Computed values

With SG4, we obtain for KCuS [P-6m2, no. 187] a ΔHf of -0.64 eV atom⁻¹. Calculations on LaAgSeTe [R-3m, no. 166] with optB88-vdW (remark: doubtful: it includes the strain energy of another functional's geometry) yield a ΔHf of -1.21 eV atom⁻¹.